Calculated properties

Al$_{12}$Cd$_{4}$BaSe$_{9}$S$_{12}$ [Fmm2, #42], neutral Cd vacancy / r2SCAN / change of the net moment by a vacancy: 0.00 μB
calcium iridium oxide CaIr$_{2}$O$_{6}$ [P$\bar{3}$1m, #162], neutral O vacancy / r2SCAN / change of the net moment by a vacancy: 2 μB
titanium tungsten nitride Ti$_{2}$W$_{7}$N$_{10}$ [Pm, #6], neutral N vacancy / r2SCAN / change of the net moment by a vacancy: 0.00 μB
lithium niobium oxide Li$_{8}$NbO$_{6}$ [P$\bar{1}$, #2], neutral O vacancy / r2SCAN / change of the net moment by a vacancy: 0.00 μB
Ba$_{3}$RbTe$_{3}$Br [P4/mmm, #123], neutral Br vacancy / r²SCAN+rVV10 / change of the net moment by a vacancy: 0.99 μB
Zr3AlC2 MAX phase [P63/mmc], neutral Al vacancy / r2SCAN / change of the net moment by a vacancy: 0.00 μB
scandium iridium oxide Sc$_{6}$IrO$_{12}$ [R$\bar{3}$, #148], neutral O vacancy / r2SCAN / change of the net moment by a vacancy: 1.93 μB
Nb3MoN6 [Pmc21], neutral N vacancy / r2SCAN / change of the net moment by a vacancy: 0.00 μB
SnTiBO$_{3}$N [P3, #143], neutral N vacancy / r2SCAN / change of the net moment by a vacancy: 1 μB
titanium tungsten nitride Ti$_{7}$WN$_{8}$ [P$\bar{4}$3m, #215], neutral N vacancy / r2SCAN / change of the net moment by a vacancy: 0.00 μB
MnFeSi [Pnma], neutral Fe vacancy / r2SCAN / change of the net moment by a vacancy: -2.28 μB
Hf-Ni-Pt compound Hf$_{3}$NiPt$_{2}$ [Pnma, #62], neutral Ni vacancy / r2SCAN / change of the net moment by a vacancy: 0.00 μB
rhombohedral CuLaO$_{3}$, neutral O vacancy / r2SCAN / change of the net moment by a vacancy: 0.00 μB
yttrium aluminum selenide Y$_{4}$AlSe$_{2}$ [Cmcm, #63], neutral Se vacancy / r²SCAN+rVV10 / change of the net moment by a vacancy: 0.00 μB
gallium thorium nitride GaTh$_{2}$N$_{2}$ [P4/nmm, #129], neutral Ga vacancy / LDA / change of the net moment by a vacancy: 0.00 μB
Mg9Zn2As4Te5 [R-3m], neutral Te vacancy / r²SCAN+rVV10 / change of the net moment by a vacancy: 0.00 μB
kesterite ZnCu$_{2}$SiS$_{4}$ [I$\bar{4}$, #82], neutral Zn vacancy / r2SCAN / change of the net moment by a vacancy: 1.58 μB
LaPtIn [P-62m], neutral In vacancy / r2SCAN / change of the net moment by a vacancy: 0.00 μB
Cr$_{2}$GeC MAX phase [P6$_{3}$/mmc, #194], neutral Ge vacancy / r2SCAN / change of the net moment by a vacancy: 7.66 μB
Ta2Nb2Ni2Pt3 [Cmmm], neutral Ni vacancy / r2SCAN / change of the net moment by a vacancy: 0.00 μB
Th$_{5}$N$_{6}$H$_{2}$ [R$\bar{3}$m, #166], neutral N vacancy / r2SCAN / change of the net moment by a vacancy: 1 μB
manganese titanium nitride Mn$_{2}$TiN$_{3}$ [P4/mmm, #123], neutral N vacancy / r2SCAN / change of the net moment by a vacancy: 0.32 μB
Zn$_{3}$Si$_{8}$N$_{10}$ [P2$_{1}$/m, #11], neutral N vacancy / r2SCAN / change of the net moment by a vacancy: 0.15 μB
copper thorium sulfide Cu$_{2}$Th$_{3}$S$_{7}$ [P2$_{1}$/c, #14], neutral S vacancy / r2SCAN / change of the net moment by a vacancy: 0.00 μB
aluminum vanadium oxide Al$_{2}$VO$_{4}$ [P$\bar{4}$m2, #115], neutral vanadium vacancy / r²SCAN+U / change of the net moment by a vacancy: 1.01 μB
ZnGeP$_{2}$ [I$\bar{4}$, #82], neutral Zn vacancy / r2SCAN / change of the net moment by a vacancy: 0.00 μB
titanium tantalum oxide Ti$_{22}$Ta$_{2}$O$_{49}$ [Pmm2, #25], neutral O vacancy / r²SCAN+U / change of the net moment by a vacancy: 0.00 μB
Ag$_{2}$Te$_{2}$S [C2/m, #12], neutral Ag vacancy / r²SCAN+rVV10 / change of the net moment by a vacancy: 0.00 μB
chalcopyrite GaInAs$_{2}$, neutral In vacancy / r2SCAN (remark: unsure) / change of the net moment by a vacancy: 0.00 μB
bismuth ruthenium oxide BiRuO$_{4}$ [P2$_{1}$/c, #14], neutral Bi vacancy / r2SCAN / change of the net moment by a vacancy: 0.01 μB
LaVO3 [Pnma], neutral O vacancy / r2SCAN / change of the net moment by a vacancy: 0.00 μB
scandium rhodium titanium nitride Sc$_{8}$RhTi$_{31}$N$_{40}$ [P4/m, #83], neutral N vacancy / r2SCAN / change of the net moment by a vacancy: 0.00 μB